Computed values

formula	system	theory	ionisation energy [eV]
GaCrS2I2	2D form	PBEsol+U	5.78